{"formula": "Au₅Ir₄", "sg": "I4/mmm, tetragonal", "xc": "r2SCAN meta-GGA", "volume per atom [Å³ per atom]": 16.3}
{"formula": "Au₃Cd₄", "sg": "I4/mmm, tetragonal", "case": "on the lattice of Au3Ag4", "xc": "DFT-LDA", "calculated energy band gap [eV]": 0.00}
{"formula": "CNNaO", "sg": "Cm, monoclinic", "xc": "HSE06 hybrid DFT", "remark": "doubtful: it includes the strain energy of another functional's geometry", "E_f [eV per atom]": -0.92}
{"formula": "Hg3ZnS2Se2", "sg": "P3m1", "case": "+0.5% uniaxial strain along [1-100]", "xc": "DFT-LDA", "strain energy E_s [meV atom⁻¹]": 0.069, "uniaxial stress (tension positive) [GPa]": 0.213}
{"formula": "MgHgCdS3", "sg": "P3m1", "case": "on the lattice of MgHgZnS3", "xc": "r2SCAN meta-GGA", "hole effective mass (harmonic mean over directions) [m0]": 0.344}
{"formula": "Cl₆RaSn", "sg": "R3̄, rhombohedral", "xc": "DFT (PBEsol)", "Debye temperature derived from elastic moduli [K]": 181.1}
{"formula": "CaC2", "sg": "I4/mmm", "case": "at 8 GPa", "xc": "HSE06 hybrid DFT", "calculated energy band gap [eV]": 1.94}
{"formula": "ordered Al₀.₅Ga₁.₅O₃", "sg": "R3, rhombohedral", "case": "+3% biaxial strain in the (0001) plane", "xc": "GFN1-xTB (tight binding)", "strain energy E_s [meV atom⁻¹]": 16.53, "average of the two in-plane principal stresses (tension taken as positive) [GPa]": 8.197}
{"formula": "AlGa₃PSb₃", "sg": "Pmm2, orthorhombic", "xc": "DFT (PBEsol)", "B_0 [GPa]": 58}
{"formula": "BeCl₆GeKNa", "sg": "R3, rhombohedral", "case": "-2% biaxial strain in the (0001) plane", "xc": "HSE06 hybrid DFT", "a [Å]": 6.680, "c lattice constant [Å]": 22.61, "mass density [g/cm3]": 2.032, "mean nearest-neighbour distance [Å]": 2.304, "minimum first-shell distance around Na [Å]": 2.855, "longest center-to-vertex distance in the Na coordination polyhedron [Å]": 2.908}
{"formula": "Cl₅MoORb₂", "sg": "I4mm, tetragonal", "xc": "OFR2", "net spin moment [μB per atom]": 0.11}
{"formula": "CrCu3", "sg": "Pmmn", "xc": "r2SCAN meta-GGA", "remark": "not the ground state", "net spin moment [μB per atom]": 0.96}